DFT results

Q: What does r2SCAN give for the (001) surface of V2TiMoO8 (Immm) (9.8 Å film)?
A: The mean nearest-neighbour distance is 1.863 Å, the vertical distance between the film's topmost and bottommost nuclei is 9.182 Å and the smallest interatomic separation is 1.765 Å.

Q: What does HSE06 give for the (100) facet of orthorhombic lead(II) oxide (PbO) (P212121) (7.9 Å film)?
A: The mean nearest-neighbour distance is 2.211 Å, the vertical distance between the film's topmost and bottommost nuclei is 4.729 Å and the smallest interatomic separation is 2.169 Å.

Q: What does HSE06 give for the (100) facet of tetragonal silver zinc phosphate (AgZnPO4) (I-4) (12.8 Å film)?
A: The mean nearest-neighbour distance is 1.699 Å, the vertical distance between the film's topmost and bottommost nuclei is 12.32 Å and the smallest interatomic separation is 1.498 Å.

Task: estimate the PBEsol result for the (110) facet of tetragonal CrMn2Si (chromium manganese silicide) (P4/mmm) (3.9 Å film) (remark: doubtful).
Answer: mean nearest-neighbour distance 2.351 Å, vertical distance between the film's topmost and bottommost nuclei 2.636 Å and smallest interatomic separation 2.326 Å

Task: estimate the HSE06 result for the (11-20) facet of rhombohedral Ba2AuN (barium gold nitride) (R-3m) (18.0 Å film).
Answer: mean nearest-neighbour distance 2.817 Å, vertical distance between the film's topmost and bottommost nuclei 17.12 Å and smallest interatomic separation 2.489 Å

Task: estimate the r2SCAN result for monoclinic Au-Ag-In compound Au3Ag6In2(001) surface (C2/m) (10.1 Å film).
Answer: mean nearest-neighbour distance 2.818 Å, vertical distance between the film's topmost and bottommost nuclei 8.964 Å and smallest interatomic separation 2.784 Å

Task: estimate the r2SCAN+D3(BJ) result for a nanosheet of monoclinic CdSn5O6 (cadmium tin oxide) (Pm) (2 layers).
Answer: mean nearest-neighbour distance 2.163 Å, z_max − z_min of the atomic positions 7.122 Å and average layer-to-layer distance 4.765 Å

Task: estimate the rev-vdW-DF2 result for a sheet of Ge2SSe (Pmc21) (3 layers).
Answer: mean nearest-neighbour distance 2.485 Å, z_max − z_min of the atomic positions 13.40 Å and average layer-to-layer distance 5.387 Å

Task: estimate the r2SCAN result for hexagonal ordered ScP0.5As0.5(11-20) surface (P63/mmc) (7.5 Å film).
Answer: mean nearest-neighbour distance 2.588 Å, vertical distance between the film's topmost and bottommost nuclei 5.856 Å and smallest interatomic separation 2.552 Å

Task: estimate the PBEsol result for the (101) facet of tetragonal Fe2CoB2 (iron cobalt boride) (P4/mbm) (3.8 Å film).
Answer: mean nearest-neighbour distance 1.960 Å, vertical distance between the film's topmost and bottommost nuclei 3.030 Å and smallest interatomic separation 1.769 Å

Q: What does r2SCAN+D3(BJ) give for a nanosheet of monoclinic ThSe2Cl2 (C2/m) (1 layer)?
A: The mean nearest-neighbour distance is 2.617 Å, the z_max − z_min of the atomic positions is 4.473 Å, the length of lattice vector a is 6.974 Å and the unit-cell parameter b is 13.31 Å.

Task: estimate the r2SCAN result for L12 Ir3Ti(311) surface (Pm-3m) (6.9 Å film).
Answer: mean nearest-neighbour distance 2.601 Å, vertical distance between the film's topmost and bottommost nuclei 5.579 Å and smallest interatomic separation 2.548 Å

Task: estimate the r2SCAN result for the (110) surface of Mg2Sc3Cu (P4/mmm) (9.2 Å film).
Answer: mean nearest-neighbour distance 2.863 Å, vertical distance between the film's topmost and bottommost nuclei 6.934 Å and smallest interatomic separation 2.611 Å

Q: What does r2SCAN give for tetragonal Hf-Cu compound Hf3Cu(110) surface (P4/mmm) (11.0 Å film)?
A: The mean nearest-neighbour distance is 2.792 Å, the vertical distance between the film's topmost and bottommost nuclei is 8.783 Å and the smallest interatomic separation is 2.679 Å.

Q: What does r2SCAN give for the (100) surface of CrCoPt2 (I4/mmm) (3.7 Å film) (remark: not the ground state)?
A: The mean nearest-neighbour distance is 2.614 Å, the vertical distance between the film's topmost and bottommost nuclei is 2.460 Å and the smallest interatomic separation is 2.574 Å.

Q: What does PBEsol give for the (010) facet of monoclinic FeRhS4 (iron rhodium sulfide) (P21/c) (5.5 Å film)?
A: The mean nearest-neighbour distance is 2.197 Å, the vertical distance between the film's topmost and bottommost nuclei is 3.969 Å and the smallest interatomic separation is 2.161 Å.